LaCu2InO4 (space group P-3m1) by HSE06 => theoretical largest Eg near the Fermi energy 1.609 eV, theoretical E_gap (HOMO-LUMO) 1.609 eV
CdZnSeTe (space group I212121), neutral Te vacancy (site 1 of 2), 32-atom cell by DD-r²SCANH => theoretical largest Eg near the Fermi energy 1.876 eV, theoretical E_gap (HOMO-LUMO) 1.876 eV
ordered PbSe0.75Te0.25 (space group P4/mmm), Bi at the Te position (BiTe), 1-in-4 replacement by HSE12 => theoretical largest Eg near the Fermi energy 0.242 eV, theoretical E_gap (HOMO-LUMO) 0.000 eV
ordered Ga0.25Al0.75P0.75Sb0.25 (space group P3m1) by M05 => theoretical largest Eg near the Fermi energy 1.102 eV, theoretical E_gap (HOMO-LUMO) 1.102 eV
LaBiAl2O6 (space group R3), neutral La-on-Al antisite (LaAl) (site 2 of 2), calculated in a cell of 40 atoms by HSE06 => theoretical largest Eg near the Fermi energy 4.087 eV, theoretical E_gap (HOMO-LUMO) 4.087 eV
ScSb3Se6 (space group Cm) by r²SCAN0 => theoretical largest Eg near the Fermi energy 1.485 eV, theoretical E_gap (HOMO-LUMO) 1.485 eV
wolframite InNbO4, Lu at the Nb position (LuNb), 25% Lu doping by GGA-PBEsol => theoretical largest Eg near the Fermi energy 3.095 eV, theoretical E_gap (HOMO-LUMO) 0.000 eV
Nb4Rh5As5 (space group I-4), S substituting for As (8-fold site), 1 in 15 by HSE06 => theoretical largest Eg near the Fermi energy 1.440 eV, theoretical E_gap (HOMO-LUMO) 0.000 eV
ordered TiPtGe0.6Si0.4 (space group R3m) by r²SCAN+SOC => theoretical largest Eg near the Fermi energy 0.953 eV, theoretical E_gap (HOMO-LUMO) 0.953 eV
RbYIn2I6 (space group R3) by r²SCANh => theoretical largest Eg near the Fermi energy 3.252 eV, theoretical E_gap (HOMO-LUMO) 3.252 eV
LiCaGaF6 (space group P312), neutral interstitial O (O_i), calculated in a cell of 27 atoms by LDA => theoretical largest Eg near the Fermi energy 4.148 eV, theoretical E_gap (HOMO-LUMO) 4.148 eV
CuC2N3 (space group Cmcm) by r²SCAN0 => theoretical largest Eg near the Fermi energy 4.365 eV, theoretical E_gap (HOMO-LUMO) 4.365 eV